{"compound": "β-tungsten diphosphide", "method": "r²SCAN", "C11 [GPa]": 340, "C12 [GPa]": 103, "C13 [GPa]": 116, "C22 [GPa]": 443, "C23 [GPa]": 113, "C33 [GPa]": 344}